Calculated properties

With DFT (r2SCAN), we obtain for ScCo2Si2 (I4/mmm) a reflectance at 450 nm of 42 %, a reflectance at 550 nm of 42 %, a reflectance at 633 nm of 52 % and a reflectance at 650 nm of 53 %.
With r2SCAN+rVV10, we obtain for ordered Ba0.25Sr0.25Ca0.5Te (P2/m) an incompressibility of 38 GPa.
With r2SCAN+U, we obtain for Mn2(PO4)Cl (Pna21) an electron mass parallel to the b-axis of 0.45 m_e, an electron effective mass along c of 0.47 m_e and an electron effective mass along [100] of 0.48 m_e.
With DFT (r2SCAN), we obtain for Ca2SiS4 (Ama2) a V_zz(Si) of 0.63 ×10²¹ V/m² and an electric field gradient asymmetry η at the silicon nucleus of 0.65.
Calculations on La5GaSn2 (I4/mcm) with DFT (r2SCAN) yield a DOS(E_F) (with SOC) of 0.79 per eV per atom.
With r2SCAN+rVV10, we obtain for CoTeSe2 (P2_1/m) a net magnetic moment μ of 0.0 μB/atom.
Calculations on MnCsH3 (P6_3/mmc) with DFT (r2SCAN) yield a splitting between the top valence band and the next same-spin band of 0.00 eV.
Calculations on Ba2Pd5Si4 (Fmmm) with DFT (r2SCAN) yield a PDOS(E_F) of barium 5d orbitals per eV per atom of Ba of 0.46, a PDOS(E_F) of palladium 4d orbitals per eV per atom of Pd of 0.24 and a PDOS(E_F) of silicon 3p orbitals per eV per atom of Si of 0.48.
With DFT (r2SCAN), we obtain for Zn4Au5Ag (P4/mmm) an Im ε_inter at ħω = 0.5 eV of 67, an Im ε_inter at ħω = 0.75 eV of 39, an Im ε_inter at ħω = 1 eV of 22, an Im ε_inter at ħω = 1.25 eV of 15, an Im ε_inter at ħω = 1.5 eV of 7.4 and an Im ε_inter at ħω = 2 eV of 6.8.
With r2SCAN+U, we obtain for MoW2YO8 (P2/c) a computed band-gap energy of 1.7 eV.
With DFT (r2SCAN), we obtain for Pt4MoNb (Pmmm) an elastic constant C44 of 179 GPa, an elastic constant C55 of 86.7 GPa and an elastic constant C66 of 163 GPa.
Calculations on Ru2YGe3 (Cmcm) with DFT (r2SCAN) yield a 4d orbital population per Y atom (occupied states) of 2.1, an Y 4d-band center vs. E_F (occupied states) of -2.74 eV, a 4d orbital population per Ru atom (occupied states) of 7.5, a Ru 4d-band center vs. E_F (occupied states) of -2.56 eV, a 4s orbital population per Ge atom (occupied states) of 1.4 and a Ge 4s-band center vs. E_F (occupied states) of -8.76 eV.
Calculations on AlY2 (Cmcm) with DFT (r2SCAN) yield a V/N of 27 Å^3/atom.
With DFT (r2SCAN), we obtain for SnZn2PtBa (I4mm) a magnitude of C_Q(Zn) of 9.49 MHz, a highest nuclear quadrupole resonance frequency of zinc of 2.85 MHz, a V_zz(Sn) of 6.01 ×10²¹ V/m² and an electric field gradient asymmetry η at the tin nucleus of 0.00.
Calculations on C14H15Cl2NS (P-1) with r2SCAN+rVV10 yield a V/N of 10 Å^3/atom.
With DFT (r2SCAN), we obtain for HfNi2Si (P6_3/mmc) a V/N of 13 Å^3/atom.
Calculations on antiperovskite SnSc3C with DFT (r2SCAN) yield a PDOS(E_F) of scandium 3d orbitals per eV per atom of Sc of 0.78, a PDOS(E_F) of tin 5s orbitals per eV per atom of Sn of 0.001, a PDOS(E_F) of tin 5p orbitals per eV per atom of Sn of 0.010 and a PDOS(E_F) of carbon 2p orbitals per eV per atom of C of 0.030.
Calculations on Fe2Rb3Cl9 (P-3m1) with r2SCAN+U+rVV10 yield a shear modulus of elasticity of 14.2 GPa, a modulus of elasticity in tension of 35.8 GPa, a Poisson's ratio ν of 0.26, a crystal density of 3.21 g cm⁻³, a bulk modulus B of 24.8 GPa and a universal anisotropy index A^U of 0.43.
Calculations on Sr6NbO8 (Fm-3m) with DFT (r2SCAN) yield an n-type DOS effective mass of 1.6 m_e, a N_C (300 K) of 5e+19 per cm³, a ΔE to next CB (same spin) of 0.00 eV, an effective mass (holes) of 11 m_e, a hole density-of-states effective mass of 8.3 m_e and an effective density of states at the valence band edge at room temperature of 6e+20 per cm³.
Calculations on TlHgAt (P4/nmm) with r2SCAN shifted to the HSE06 gap + spin-orbit coupling yield a long-wavelength limit of the optical refractive index n_∞ of 3.59, an ε_∞ of 12.9, a real refractive index (589 nm) of 4.42, a long-wavelength Δn of 0.028, a refractive-index anisotropy at 589 nm of 0.162 and a direct absorption edge (α = 1 μm⁻¹) of 1.32 eV.
Calculations on C2H6O6S2Zn (Cc) with r2SCAN+rVV10 yield an n-type DOS effective mass of 1.6 m_e, a N_C (300 K) of 5.1e+19 per cm³, an energy distance from the lowest conduction band to the next of 0.18 eV, an effective mass (holes) of 4.5 m_e, a hole density-of-states effective mass of 9.4 m_e and an effective density of states at the valence band edge at room temperature of 7.2e+20 per cm³.
With DFT (r2SCAN), we obtain for Hf3RhCu2 (Cmmm) a DOS(E_F) (with SOC) of 0.83 per eV per atom and a spin-orbit-corrected cohesive energy E_coh of 5.57 eV per atom.
With DFT (r2SCAN), we obtain for UNF (P4/nmm) a 2p orbital population per F atom (occupied states) of 5.5 and a centroid of the occupied F 2p PDOS (E_VBM = 0) of -6.78 eV.
With hybrid DFT (HSE06), we obtain for Pd2Si (I4/mmm) a computed band-gap energy of 0.0 eV. In the lab, Pd2Si (P-62m) shows a band gap of 0 eV (a metal, no gap).
With r2SCAN+rVV10, we obtain for CuK3Cl5 (Ibam) an energy above the convex hull of 31 meV per atom, a cohesive energy of 3.27 eV per atom and a crystal density of 2.48 g cm⁻³.
Calculations on MgNiP2O7 (P-1) with hybrid DFT (HSE06) yield a computed band-gap energy of 5.1 eV.
Calculations on CrFe4LaSr4O15 (Cm) with r2SCAN+U yield an elastic constant C46 of -4.3 GPa.
Calculations on Al2Zn9Ba (I4_1/amd) with DFT (r2SCAN) yield an Im ε_inter at ħω = 3 eV of 15 and an Im ε_inter at ħω = 5 eV of 3.2.
With DFT (r2SCAN), we obtain for PoO2 (Fm-3m) an energy spacing of the two uppermost valence bands of 2.31 eV.
Calculations on K3AsF6 (P21/c) with DFT (r2SCAN) yield a nearest-neighbour As–F distance of 2.06 Å and a nearest-neighbour K–F distance of 2.56 Å.
Calculations on Fr3NaBr4 (Cmmm) with r2SCAN+rVV10 yield an energy spacing of the two uppermost valence bands of 0.00 eV.
With r2SCAN+U, we obtain for CrSO4·3H2O (Cc) an incompressibility of 42 GPa.